DFT results

At the v2-sregTM level, a slab cut parallel to the (100) plane of Ta2WMn (about 9 Å thick ({110} on the underlying cubic axes)) shows an E_vac − EF of 4.77 eV. In experiments on InAs (F-43m), the density is 5.7 g/cm³. According to HSE06, tetragonal InAs (#136) has a lattice parameter a of 7.457 angstrom, a length of lattice vector c of 4.323 angstrom, a density ρ of 5.243 g cm⁻³, an average nearest-neighbor distance ⟨dNN⟩ of 2.627 angstrom and a minimum nearest-neighbour distance of 2.627 angstrom. At the r2SCAN+rVV10 level, the Cd_Ni defect in ilmenite-type NiTiO3 (1 in 8) (remark: not the ground state) shows a net spin magnetization integrated over the cell of 14 Bohr magnetons and a largest atomic spin magnetic moment of 1.674 Bohr magnetons. At the HSEsol level, a (110)-oriented surface of orthorhombic Cd2OSe (#36) (7.2 Å film) (remark: doubtful: the cells may differ in a second way, such as a distortion that only some of them made, so their differences needn't come from the stated change) shows a theoretical band gap of 2.11 eV. At the HSE06 level, the Ca_Ba defect (site 2 of 2) in hexagonal BaGaGe (#194) (1 in 12) shows a substitutional energy of 0.38 eV. According to PBEsol, the Al_Ni defect (site 1 of 2) in rhombohedral Cs4CdNi3F12 (#166) (1 in 6) has a net spin magnetization integrated over the cell of 9 Bohr magnetons and a largest atomic spin magnetic moment of 1.645 Bohr magnetons. According to HSE06, a (010)-oriented surface of monoclinic ordered In0.25Al0.75Sb (#8) (4.4 Å film) has an average nearest-neighbor distance ⟨dNN⟩ of 2.640 angstrom, a distance between the top and bottom atomic planes of the slab of 2.905 angstrom and a minimum nearest-neighbour distance of 2.612 angstrom. At the rev-vdW-DF2 level, a (101)-oriented surface of tetragonal SrCa2Au3 (#123) (13.8 Å film) shows a density of electronic states g(E) within roughly 0.2 eV on either side of the Fermi level of 0.677 states/eV per atom.